Calculated properties

[r2SCAN meta-GGA] LiSmSe₂ (P3m1) (remark: 4f moments left out): magnetic moment = 0.00 Bohr magnetons per atom
[r2SCAN+rVV10] β-CuI (P3̄m1): crystallographic density Dx = 6.04 g/cm^3, energy relative to competing phases = 14 meV per atom, cohesive energy Ec = 2.97 eV atom⁻¹ [experiment: CuI (F-43m): cohesive energy = 123 kcal/mol; CuI (marshite, F-43m): density = 5.67 g/cm³]
[r2SCAN meta-GGA] FeCoAl2 (P4/mmm): ΔEf = -0.38 eV atom⁻¹
[r2SCAN+rVV10] Cs6Pd5Se12 (P-1): ΔEf = -0.80 eV atom⁻¹
[phonons alone in PBEsol, at 300 K] MgMo₃N₄ (R3̄m): 300 K mean free path of conduction electrons = 5.0 nm
[r2SCAN meta-GGA] Ti₁₄OsSb (Pm3̄m): maximum magnetic moment on an individual atom = 1.28 μB, saturation magnetization = 0.09 T, magnitude of the spin polarisation P at the Fermi energy = 8 %
[linear response in r2SCAN] IrPtP (F-43m): electron-phonon coupling constant λ (r2SCAN) = 1.29
[r2SCAN meta-GGA] Th₄Si₃Te₂ (P3̄m1): volume per atom = 27.4 Å^3/atom